Computed values

## PbPtO4 (C2/m)
r2SCAN+rVV10 results
electron mass within layers: 1.1 m_e
electron density of states mass: 0.93 m_e
effective density of conduction states at 300 K: 2.3e+19 per cm³
distance to the next conduction band: 1.78 eV
hole mass: 1.9 m_e
hole mass within layers: 1.9 m_e

## ordered Sr0.5Ca0.5I2 (P2/m)
r2SCAN+rVV10 results
electron mass within layers: 0.59 m_e
electron density of states mass: 0.83 m_e
effective density of conduction states at 300 K: 1.9e+19 per cm³
distance to the next conduction band: 0.10 eV
hole mass: 0.96 m_e
hole mass within layers: 1.9 m_e

## AuPuI6 (P-1)
r2SCAN+rVV10 results
electron mass within layers: 0.56 m_e
electron density of states mass: 1.9 m_e
effective density of conduction states at 300 K: 6.3e+19 per cm³
distance to the next conduction band of its spin: 0.18 eV
hole mass: 5.1 m_e
hole mass within layers: 4.6 m_e

## (H3O)UVO6 (P2_1/c)
r2SCAN+rVV10 results
electron mass within layers: 3.8 m_e
electron density of states mass: 7.8 m_e
effective density of conduction states at 300 K: 5.4e+20 per cm³
distance to the next conduction band: 0.00 eV
hole mass: 3.5 m_e
hole mass within layers: 3.7 m_e

## Sb4O5Cl2 (P2_1/c)
r2SCAN+rVV10 results
electron mass within layers: 1.4 m_e
electron density of states mass: 2.3 m_e
effective density of conduction states at 300 K: 8.8e+19 per cm³
distance to the next conduction band: 0.00 eV
hole mass: 0.61 m_e
hole mass within layers: 0.68 m_e

## LiHI (Immm)
r2SCAN+rVV10 results
electron mass within layers: 0.47 m_e
electron density of states mass: 1.0 m_e
effective density of conduction states at 300 K: 2.6e+19 per cm³
distance to the next conduction band: 0.55 eV
hole mass: 1.5 m_e
hole mass within layers: 2.9 m_e

## NiPS (Pbcn)
r2SCAN+rVV10 results
electron mass within layers: 1.1 m_e
electron density of states mass: 1.8 m_e
effective density of conduction states at 300 K: 6.2e+19 per cm³
distance to the next conduction band: 0.00 eV
hole mass: 3.9 m_e
hole mass within layers: 6.8 m_e

## C4H8CdO6 (P2_1/c)
r2SCAN+rVV10 results
electron mass within layers: 0.84 m_e
electron density of states mass: 0.94 m_e
effective density of conduction states at 300 K: 2.3e+19 per cm³
distance to the next conduction band: 0.08 eV
hole mass: 6.4 m_e
hole mass within layers: 5.8 m_e

## NaSeBr4 (P-1)
r2SCAN+rVV10 results
electron mass within layers: 0.46 m_e
electron density of states mass: 1.0 m_e
effective density of conduction states at 300 K: 2.6e+19 per cm³
distance to the next conduction band of its spin: 1.84 eV
hole mass: 0.40 m_e
hole mass within layers: 0.29 m_e

## SnGeS2 (Pm)
r2SCAN+rVV10 results
electron mass within layers: 0.43 m_e
electron density of states mass: 0.35 m_e
effective density of conduction states at 300 K: 5.1e+18 per cm³
distance to the next conduction band: 0.84 eV
hole mass: 0.36 m_e
hole mass within layers: 0.44 m_e

## GeOSe (C2)
r2SCAN+rVV10 results
electron mass within layers: 0.70 m_e
electron density of states mass: 0.96 m_e
effective density of conduction states at 300 K: 2.4e+19 per cm³
distance to the next conduction band: 2.10 eV
hole mass: 1.4 m_e
hole mass within layers: 1.9 m_e

## Pb2CdO2Br2 (C2/m)
r2SCAN+rVV10 results
electron mass within layers: 0.34 m_e
electron density of states mass: 0.82 m_e
effective density of conduction states at 300 K: 1.8e+19 per cm³
distance to the next conduction band: 0.56 eV
hole mass: 1.2 m_e
hole mass within layers: 1.2 m_e

## CdAsSe2Cl (C2/m)
r2SCAN+rVV10 results
electron mass within layers: 0.24 m_e
electron density of states mass: 0.56 m_e
effective density of conduction states at 300 K: 1e+19 per cm³
distance to the next conduction band: 0.63 eV
hole mass: 0.84 m_e
hole mass within layers: 0.78 m_e

## BaSb2O4 (C2/m)
r2SCAN+rVV10 results
electron mass within layers: 1.1 m_e
electron density of states mass: 1.8 m_e
effective density of conduction states at 300 K: 5.8e+19 per cm³
distance to the next conduction band: 0.37 eV
hole mass: 1.6 m_e
hole mass within layers: 1.2 m_e

## Mn4GeS8 (F222)
r2SCAN meta-GGA results
electron mass within layers: 0.70 m_e
electron density of states mass: 1.5 m_e
effective density of conduction states at 300 K: 4.6e+19 per cm³
distance to the next conduction band of its spin: 0.03 eV
hole mass: 2.0 m_e
hole mass within layers: 3.9 m_e

## C8H6AgN3 (P21/c)
r2SCAN+rVV10 results
electron mass within layers: 2.4 m_e
electron density of states mass: 2.0 m_e
effective density of conduction states at 300 K: 7.2e+19 per cm³
distance to the next conduction band: 0.10 eV
hole mass: 2.2 m_e
hole mass within layers: 1.7 m_e